Computed values

PBEsol run on Sr2RuSnO6 (I4/m), -0.5% uniaxial strain along [001] finished: lattice constant a = 5.589 Å, lattice constant c = 8.066 Å, density = 6.472 g/cm³, mean distance to the nearest neighbour = 2.103 Å, shortest distance from Sn to its first shell of neighbours = 2.049 Å, longest distance from Sn to its first shell of neighbours = 2.062 Å
PBE+U run on Mn2ZrO4 (P4322) finished: lattice constant a = 6.406 Å, lattice constant c = 8.988 Å